First-principles data

ωB97X-D3(BJ) gives the pre-reaction complex of the gas-phase addition WO₂Cl₂ + H₂O → WO(OH)₂Cl₂ (singlet state) an entropy at 298 K and 1 bar relative to the separated reactants of -135.5 J/(mol K) and a total Hirshfeld charge on the first reactant's atoms of -0.19 e.
r2SCAN gives an O atom (bonded to 1 In, 1 Ga and 1 Zn; 2.64 Å from the defect) at an O vacancy holding one H (charge +1; as H on metal; the missing O was bonded to 2 In, 1 Ga and 1 Zn; nearest metals Ga at 1.8 Å, In at 2.2 Å, In at 2.3 Å, Zn at 2.4 Å and In at 3.6 Å) in amorphous InGaZnO4 (cooled at 270 K/ps) (remark: not checked against measurements; a learned potential made the glass; without the cell's charged background, about 0.2 eV higher per unit of positive charge; with the core hole its sign may differ) an initial-state O 1s binding-energy shift (relative to its element's mean in the defect-free film) of 0.29 eV and an initial-state O 1s binding-energy shift (relative to the same atom without the defect) of 0.38 eV.
HSE06 on r2SCAN+rVV10 geometries gives antipolar o-Hf₀.₅Zr₀.₅O₂ (Pbca) containing 6.25% Al and 6.25% Ga on a cation basis plus compensating V_O on 3.12% of the O sublattice (cell and ions relaxed to zero stress, single Hf₁₄Zr₁₄Al₂Ga₂O₆₂ SQS cell) (remark: not checked against measurements; the polar phase is strongly distorted) a highest filled level relative to the polar Pca21 phase's (aligned at the anions) of 0.00 eV and a lowest empty level relative to the polar Pca21 phase's (aligned at the anions) of -0.03 eV.
r2SCAN+rVV10 gives vacancy-compensated Ca-doped HfO₂ (monoclinic, P21/c) with 3.12% Ca on cation sites and 1.56% vacancies on O sites (in-plane lattice fixed to the polar phase's (111) plane at +2% biaxial strain, most stable orientation of this phase, one Hf₃₁CaO₆₃ special quasirandom structure) (remark: not checked against measurements) a mean static permittivity (at fixed strain) of 18.1, a static permittivity normal to the film (at fixed strain, with its long axis at about 55° to the film's normal, its twofold axis at about 55° to the film's normal and the normal within its obtuse angle) of 19.2, a mean optical permittivity of 4.65, a lowest principal static permittivity (at fixed strain) of 15.4, a middle principal static permittivity (at fixed strain) of 19.2 and a highest principal static permittivity (at fixed strain) of 19.7.
PBEsol gives Ta(110)-supported Cu5 cluster (adsorption only, no surface reaction) (remark: the same calculation in r2SCAN+rVV10 missed its lab check) an energy of the heaped or upright form less the flat-lying form of 0.95 eV.
binary-encounter-Bethe (BEB) theory on Hartree-Fock orbitals with an ωB97M-V threshold predicts that gaseous CFClBr (name: bromochlorofluoromethyl radical) (remark: not checked against measurements) has a peak total electron-impact ionization cross section of 9.04 Å² and an electron energy at the peak of the ionization cross section of 78 eV.
collision-limit rate theory on ωB97M-V//ωB97X-D3(BJ) gives the ligand redistribution Zn(C₂H₅)₂(g) + AlH₃(g) → ZnH(C₂H₅)(g) + AlH₂(C₂H₅)(g) (remark: not checked against measurements; no saddle was found, and the real rate may be far lower) a log10 of an upper bound on the rate constant in cm³ molecule⁻¹ s⁻¹ (100 °C, high-pressure limit) of -9.3, a log10 of an upper bound on the rate constant in cm³ molecule⁻¹ s⁻¹ (200 °C, high-pressure limit) of -9.3, a log10 of an upper bound on the rate constant in cm³ molecule⁻¹ s⁻¹ (300 °C, high-pressure limit) of -9.3 and a log10 of an upper bound on the rate constant in cm³ molecule⁻¹ s⁻¹ (400 °C, high-pressure limit) of -9.2.
rev-vdW-DF2 predicts that cyclo[C(CCH)CHCH(O)CHCH]* + O* → cyclo[C(CC)CHCH(O)CHCH]* + OH* on Ru(101̄1) (remark: this method missed its lab check) has an activation barrier from the separately adsorbed reactants of 1.68 eV.
r2SCAN predicts that Br on O's site in alpha-quartz SiO2 [P3221] (net spin 1 μB at charge 0 and 0 μB at charge -1) (remark: this method missed its lab check) has a transition level above valence band (0/-1) of 4.91 eV and a transition level below conduction band (0/-1) of 1.70 eV.
HSE06 gives V_O+NH near the interface of amorphous SiO₂ on amorphous InGaZnO₄ (0.8 Å into the a-InGaZnO₄ from interface 1) (remark: one site in one model; a metastable level; this method missed its lab check) a transition level above valence band of amorphous InGaZnO4 (+1/0) of 0.99 eV.
r2SCAN gives aluminum [Fm3̄m, #225] (under uniaxial compression along [111], all other stress components relaxed) a strain energy (at 0.8% compressive strain) of 0.4 meV/atom, a strain energy (at 2% compressive strain) of 2.5 meV/atom, a strain energy (at 4% compressive strain) of 10.6 meV/atom, a strain energy (at 6% compressive strain) of 25.0 meV/atom, a strain energy (at 8% compressive strain) of 46.7 meV/atom and a strain energy (at 10% compressive strain) of 75.9 meV/atom.
HSE06 on r2SCAN+rVV10 geometries predicts that P42/nmc tetragonal Hf₀.₅Zr₀.₅O₂, Y on 6.25% of cation sites, compensating O vacancies on 1.56% of O sites (in-plane lattice fixed to the polar phase's (001) plane at 0% biaxial strain, most stable orientation of this phase, one Hf₁₅Zr₁₅Y₂O₆₃ special quasirandom structure) (remark: not checked against measurements; the tetragonal cell is distorted, and is tetragonal only on average) has a calculated band gap (counting any defect levels) of 5.77 eV.
rev-vdW-DF2 predicts that the elementary step CH₂NH₂* → CH₂* + NH₂* on Al₃Sc(111) with mixed Al/Sc termination (remark: not checked against measurements) has a reaction energy (each species adsorbed separately) of -1.08 eV.
r2SCAN predicts that an O atom (bonded to 2 In and 1 Ga; 3.24 Å from the defect) at an O vacancy holding one H (charge -1; as H on metal; the missing O was bonded to 1 In, 2 Ga and 1 Zn; nearest metals Ga at 1.3 Å, In at 1.7 Å, Zn at 2.7 Å, Ga at 3.1 Å and Zn at 3.3 Å) in a-In–Ga–Zn–O with cation ratio In:Ga:Zn = 2:1:3 (remark: not checked against measurements; a learned potential made the glass; metals trap two of the electrons, and in HSE06 such forms are almost never as stable as charge +1; without the cell's charged background, about 0.2 eV higher per unit of positive charge; with the core hole its sign may differ) has an initial-state O 1s binding-energy shift (relative to its element's mean in the defect-free film) of 0.29 eV and an initial-state O 1s binding-energy shift (relative to the same atom without the defect) of -0.19 eV.
r2SCAN predicts that a Ga atom (neighbours O at 1.85, 1.85, 1.86, 1.89 and 2.29 Å; nearest metal Ga at 3.00 Å; 3.01 Å from the defect) at interstitial H (charge 0; as H on metal; nearest metals Ga at 2.0 Å, Ga at 2.4 Å, Ga at 2.9 Å, Ga at 3.0 Å and Ga at 3.0 Å) in amorphous gallium zinc oxide with an atomic Ga:Zn ratio of 5:1 (remark: a learned potential made the glass; this method's Ga and In couplings were 30 to 70% too small in two measured radicals; the isotropic part lacks core polarization; this form is never the stable one in HSE06) has an isotropic ⁶⁹Ga hyperfine coupling of -16.8 MHz, a principal ⁶⁹Ga hyperfine value (smallest in size) of -15.6 MHz, a principal ⁶⁹Ga hyperfine value (middle in size) of -16.9 MHz and a principal ⁶⁹Ga hyperfine value (largest in size) of -17.8 MHz.
HSE06 gives O interstitial near the amorphous HfO₂/amorphous InGaZn₄O₇ interface (distance to interface 1 = 1.9 Å, in a-HfO₂, local coordination 2 Hf + 1 O at q = +2, 4 Hf at q = -2) (remark: one site in one model; not converged with the cell's size; this method missed its lab check) an effective correlation energy U (charge +1) of 0.30 eV.
r2SCAN+rVV10 on rev-vdW-DF2 geometries gives single Ru adatom on a free-standing pristine 1H-TaS₂ monolayer (remark: this method missed its lab check; noisy, as this method makes the sheet falsely magnetic) a binding energy (at its deepest site, against the free atom, positive if bound) of 5.17 eV and an energy relative to the free atom (at the transition state for passing through) of -2.02 eV.
harmonic transition-state theory on rev-vdW-DF2 gives MoO(NH₃)Cl₃* → MoOCl₃* + NH₃* on the Mo/N-terminated β-Mo₂N(001) surface (remark: this method missed its lab check on barriers; only an estimate, as no saddle converged) a log10 of the forward rate constant in s⁻¹ (200 °C) of 3.9, a log10 of the forward rate constant in s⁻¹ (300 °C) of 5.7 and a log10 of the forward rate constant in s⁻¹ (400 °C) of 7.0.
ωB97M-V//PBE0-D3(BJ) predicts that the gas-phase reaction TaCl4(NSi2H6) → TaCl4 + NSi2H6 (NSi2H6: disilylamido) (remark: not checked against measurements) has a bond dissociation enthalpy at 298 K of 364.2 kJ/mol, a Gibbs energy of reaction at 298 K and 1 bar of 301 kJ/mol, a Gibbs energy of reaction at 500 K and 1 bar of 260 kJ/mol and a Gibbs energy of reaction at 700 K and 1 bar of 220 kJ/mol.
B2GP-PLYP-D3(BJ)//ωB97X-D3(BJ) gives the gas-phase dissociative ionization e⁻ + Mo(NtBu) → Mo⁺ + NtBu + 2 e⁻ (remark: not checked against measurements; a ground state's spin is unsure; spin-contaminated) a thermochemical threshold energy at 0 K of 10.70 eV.
harmonic transition-state theory on RPBE//rev-vdW-DF2 predicts that the bond scission of adsorbed MoOI that gives MoI* and O* on molybdenum (111) has a log10 of the forward rate constant in s⁻¹ (200 °C) of 5.0, a log10 of the forward rate constant in s⁻¹ (300 °C) of 6.4, a log10 of the forward rate constant in s⁻¹ (400 °C) of 7.4 and a log10 of the backward rate constant in s⁻¹ (300 °C, per site at unit coverages) of 10.7.
rev-vdW-DF2 gives SiFI/IrSi(011), Si-terminated, axes b < a < c a shortest bond from adsorbate Si to surface Ir of 2.31 Å, a shortest bond from adsorbate I to surface Si of 2.79 Å, a F-Si bond length within the adsorbate of 1.61 Å and a Si-I bond length within the adsorbate of 2.64 Å.
PBE0-D3(BJ) predicts that the gas-phase reaction Ni(dmamp)2 + H2O → Ni(OH)(dmamp) + Hdmamp (dmamp: 1-dimethylamino-2-methyl-2-propoxo) (remark: not checked against measurements; the saddle lies below the separated products; a ground state's spin is unsure; the products need a change of spin; the barrier from the reactants' complex may be much higher) has an activation enthalpy at 298 K (one step, from separated reactants) of 23.7 kJ/mol and an activation entropy at 298 K and 1 bar (one step, from separated reactants) of -148 J/(mol K).
a collision-limit estimate on PBE0-D3(BJ) predicts that the gas-phase reaction BHF2 → BF2 + H (remark: not checked against measurements) has a log10 of an upper bound on the high-pressure rate constant in s⁻¹ (200 °C) of -31.3, a log10 of an upper bound on the high-pressure rate constant in s⁻¹ (300 °C) of -22.9 and a log10 of an upper bound on the high-pressure rate constant in s⁻¹ (400 °C) of -17.0.
DD-r2SCAN gives a Zn_Cu center in cuprite cuprous oxide (minimum-energy configuration at every charge state) (remark: the supercell may bias an open shell's anisotropy; not checked against measurements) a slope of the formation energy with tensile biaxial strain in the (001) plane (charge 0, minimum over orientations) of -22 meV/%, a slope of the formation energy with tensile biaxial strain in the (001) plane (charge 0, maximum over orientations) of 8 meV/%, a slope of the formation energy with tensile strain under uniaxial stress along [110] (charge 0, minimum over orientations) of -14 meV/% and a slope of the formation energy with tensile strain under uniaxial stress along [110] (charge 0, maximum over orientations) of 7 meV/%.
r2SCAN gives an O atom (bonded to 2 In and 2 Zn; 3.97 Å from the defect) at an O vacancy (charge 0; the missing O was bonded to 2 Ga and 1 Zn; nearest metals Ga at 1.4 Å, Ga at 1.4 Å, Zn at 2.1 Å, In at 3.1 Å and Zn at 3.2 Å) in a-In–Ga–Zn–O with cation ratio In:Ga:Zn = 1:1:2 (remark: such values missed their lab check; a learned potential made the glass) a quadrupole coupling C_Q of ¹⁷O of -1.91 MHz and a field-gradient asymmetry η of 0.78.
r2SCAN-D4//ωB97X-D3(BJ) predicts that the gas-phase dissociation GeEtCl → GeCl + C2H5 (remark: not checked against measurements) has a bond dissociation energy at 0 K of 2.33 eV.
LAK on r2SCAN geometries predicts that an O atom (bonded to 1 In and 2 Ga at 1.81 to 2.19 Å) in a-In–Ga–Zn–O with cation ratio In:Ga:Zn = 2:3:1 (undefected host, quenched structure no. 1) (remark: such values missed their lab check; a learned potential made the glass) has a quadrupole coupling C_Q of ¹⁷O of 5.25 MHz.
PBEsol gives Co on Cu's site in CuAl2 [I4/mcm] (remark: not checked against measurements) a formation energy relative to that of Co's most stable site (extreme Cu-rich limit, where a native defect costs no energy) of 0.00 eV, a formation energy relative to that of Co's most stable site (extreme Al-rich limit, where a native defect costs no energy) of 0.00 eV and a formation energy relative to that of Co's most stable site (chemical potentials midway between their two extremes) of 0.00 eV.
ωB97M-V//ωB97X-D3(BJ) gives the gas-phase dissociative ionization e⁻ + HfCl2(OiPr) → HfCl2⁺ + OiPr + 2 e⁻ (remark: not checked against measurements) a thermochemical threshold energy at 0 K of 12.85 eV.
PBE0-D3(BJ) predicts that gaseous AgCl(C2H4) has a Ag-Cl distance (centre to ligand) of 2.275 Å, a Ag-C distance (centre to ligand) of 2.251 Å, an intrinsic atomic orbital charge on the central Ag of 0.64 e and a Bader charge on the central Ag of 0.48 e.
a collision-limit estimate on PBE0-D3(BJ) gives the gas-phase reaction Sn(nBu)Cl3 → SnCl3 + nBu (remark: not checked against measurements) a log10 of an upper bound on the high-pressure rate constant in s⁻¹ (200 °C) of -9.4, a log10 of an upper bound on the high-pressure rate constant in s⁻¹ (300 °C) of -4.2 and a log10 of an upper bound on the high-pressure rate constant in s⁻¹ (400 °C) of -0.6.